Calculated properties

monoclinic zirconium oxide, Ta_Zr-Al_Zr complex, charge +1, spin 1/2, about C1 symmetry, nucleus: Zr with 7 O at 2.04 to 2.36 Å, 2.36 Å from the atom with the most spin
functional: DD-PBE0 on HSE06 geometries
remark: a lower, rearranged state exists; the isotropic part lacks core polarization
⁹¹Zr anisotropic hyperfine coupling constant b (A∥ = a + 2b): 0.57 MHz